First-principles data

At the r²SCAN+rVV10 level, the ZrC(100) [Fm-3m]/Bi2Al4O9(100) [Pbam] interface, fit 3 (remark: this method failed a lab check: work of separation) shows a work of separation of 0.249 J m⁻².

At the r²SCAN+rVV10 level, NiAl(110) on Zr-ended Zr2SnC(0001) (211 MAX structure) shows a work of separation of 3.81 J m⁻², a work of adhesion (capped at twice the metal surface energy) of 3.81 J m⁻², a contact angle of 25.2 degrees and an interface spacing of 2.40 Å.

According to r²SCAN+rVV10, the CaMoO4(001) [I41/a]/TaON(100) [P21/c] interface has a work of separation of 1.73 J m⁻², a shortest film–substrate distance of 2.19 Å and an interface dipole Δ of -1.35 eV.

At the r²SCAN+rVV10 level, the MgTe2(110) [Pa-3]/CdS(110) [F-43m] interface shows a work of separation of 0.587 J m⁻², a shortest film–substrate distance of 2.45 Å and an interface dipole Δ of -0.312 eV.

According to r²SCAN+rVV10, the SrO(100) [Fm-3m]/LaN(100) [Fm-3m] interface has a work of separation of 1.55 J m⁻², a shortest film–substrate distance of 2.61 Å and an interface dipole Δ of -0.888 eV.

According to r²SCAN+rVV10, Pbam Ti9Se2(010) on Fm-3m Cu(111), fit 4 has a work of separation of 2.45 J m⁻², a shortest film–substrate distance of 2.38 Å and a work function of Ti9Se2 minus that of Cu of -0.903 eV.

According to r²SCAN+rVV10, Im-3m Nb(100) on I-42m Ag2ZnSnS4(001) (remark: this method failed a lab check: work of separation) has a work of separation of 3.63 J m⁻².

According to r²SCAN+rVV10, the NiTe2(0001) [P-3m1]/OsSi(100) [P213] interface (remark: this method failed a lab check: work of separation) has a work of separation of 1.70 J m⁻².

At the r²SCAN+rVV10 level, the Co2FeAl(110) [Fm-3m]/Ga2AsP(100) [P-4m2] [zincblende (110)] interface (remark: this method failed a lab check: work of separation) shows a work of separation of 2.54 J m⁻².

According to r²SCAN+rVV10, the ZrGe2(010) [Cmcm]/CdSe(100) [F-43m] interface (remark: this method failed a lab check: work of separation) has a work of separation of 1.60 J m⁻².

According to r²SCAN+rVV10, the VP(10-10) [P63/mmc]/CdTe(110) [F-43m] interface (remark: this method failed a lab check: work of separation) has a work of separation of 0.693 J m⁻².

At the r²SCAN+rVV10 level, the LiPd(0001) [P-6m2]/In(101) [I4/mmm] interface shows a work of separation of 2.26 J m⁻², a shortest film–substrate distance of 2.61 Å and a work function of LiPd minus that of In of 1.29 eV.

At the r²SCAN+rVV10 level, the Ti3InN(100) [Pm-3m]/TaN(100) [Fm-3m] interface shows a work of separation of 3.42 J m⁻², a shortest film–substrate distance of 1.98 Å and a work function of Ti3InN minus that of TaN of 0.505 eV.

According to r²SCAN+rVV10, I4/mmm In(101) on Fm-3m Ir2P(111) has a work of separation of 2.43 J m⁻², a shortest film–substrate distance of 2.66 Å and a work function of In minus that of Ir2P of -1.12 eV.

According to r²SCAN+rVV10, the In(101) [I4/mmm]/Zr3O(0001) [R-3c] interface has a work of separation of 3.11 J m⁻², a shortest film–substrate distance of 3.11 Å and a work function of In minus that of Zr3O of -0.415 eV.

According to r²SCAN+rVV10, the W(100) [Im-3m]/SrGeO3(10-1) [C2/c] interface (remark: this method failed a lab check: work of separation) has a work of separation of 2.29 J m⁻².